At the r2SCAN meta-GGA level, the (100) face of Be5Te3Se2 [I-4m2, #119] shows a surface energy of 0.43 J/m2.
According to r2SCAN+U, RuV2O6 [P2_1/c, #14] (remark: the magnetic order is undecided) has a magnetic moment of 0.22 μB/atom.
At the r2SCAN+U level, LaMnHfO5 [P2_1/c, #14] shows a largest atomic moment of 3.31 μB, a magnetisation of 0.00 T and a lead of parallel spins over the best other order of -10.9 meV per magnetic atom.
According to r2SCAN+rVV10, LiHgTl3Sb4 [P-43m, #215] has a formation energy of 0.00 eV/atom.